DFT results

[r2SCAN meta-GGA] Al9P [Pm, No. 6]: mean atomic volume = 17.6 Å³/atom
[DFT (PBEsol)] Cu2Fe2Mg2SrP4 [I4mm, No. 107]: calculated bandgap = 0.00 eV
[r2SCAN+U+rVV10] VZnCuO4 [R3, No. 146]: elastic shear modulus = 17 GPa, elastic modulus = 48 GPa
[r2SCAN meta-GGA] Cu6ZnO8 [Fm-3m]: bulk modulus B = 152 GPa
[r2SCAN meta-GGA] Co3RhIn4 [Im-3m]: bulk modulus B = 119 GPa
[r2SCAN meta-GGA] MgTa2O5 [Pca21]: enthalpy of formation = -2.96 eV atom⁻¹
[r2SCANh] NbO2 [I4/mmm, No. 139]: calculated bandgap = 1.21 eV [measured: NbO2 (I41/a): band gap = 0.88 eV]
[HSE06+D3] Cu15K13Te14 [P1, No. 1]: mean atomic volume = 26.2 Å³/atom